First-principles data

With HSEsol, we obtain for Fe2MnSiGe (Pm, monoclinic) a magnetic moment of 1.72 μB per atom.

Calculations on BaGeTeO6 (P-6c2, hexagonal) with r2SCAN meta-GGA yield a calculated band-gap energy of 3.85 eV.

Calculations on NbWZrC3 (P3m1, trigonal) with MS2 yield a DOS within ~0.2 eV of E_F of 0.344 states/eV per atom.

Calculations on CuAg9 (C2/m, monoclinic) (+2% uniaxial strain parallel to [001]) with r2SCAN meta-GGA yield a DOS within ~0.2 eV of E_F of 0.239 states/eV per atom, an E(ε) − E(0) of 1.352 meV atom⁻¹ and a uniaxial stress (tension positive) of 1.141 GPa.

With OFR2, we obtain for VCu3S3Te (R3m, rhombohedral) a calculated minimum direct band gap of 1.304 eV.

Calculations on AgW2Ta (Fm-3m, cubic) with HSE06 hybrid DFT (remark: doubtful: it includes the strain energy of another functional's geometry) yield a formation energy of 0.78 eV per atom.

With optB88-vdW, we obtain for AgCsBr2 (P4/nmm, tetragonal) a m_h* (harmonic average over directions) of 1.051 m_e.

Calculations on FeLaO3 (Imma, orthorhombic) ((001) biaxial strain, ε_∥ = +1.6%, ε_⊥ = 0) with HSE06 hybrid DFT (remark: doubtful) yield a calculated band-gap energy of 1.93 eV.

With N12, we obtain for RuPN (Cm, monoclinic) a DOS within ~0.4 eV of E_F of 0.296 states/eV per atom.

Calculations on beta-Zr (Im-3m) with DFT-LDA yield a calculated band-gap energy of 0.00 eV. Experimentally, Zr (Im-3m) has a band gap of 0 eV (β (bcc), metallic, no gap).

Calculations on AgYSSe (P21, monoclinic) (at 6 GPa) with GGA-PBEsol yield a mean atomic volume of 20.4 A^3/atom.

With r2SCAN meta-GGA, we obtain for CaPtGa6 (P4/mmm) (+1% biaxial strain in the (001) plane) a DOS within ~0.2 eV of E_F of 0.255 states/eV per atom.

Calculations on triclinic NbBiO4 ((010) biaxial strain, ε_∥ = +1%, ε_⊥ = 0) with GGA-PBEsol yield an effective mass of electrons of 1.03 m_e.

With GGA-PBEsol, we obtain for AlGa3Pt4Sr2 (P-4m2, tetragonal) a mean atomic volume of 19.2 A^3/atom.

Calculations on C10H18Br2N4S2Sn (P-1, triclinic) with HSE06+D3(BJ) yield a calculated band-gap energy of 4.56 eV.

With DFT-LDA, we obtain for Sr8Ir4CoPd3 (R3m) (remark: doubtful: it includes the strain energy of another functional's geometry) a formation energy of -0.16 eV per atom.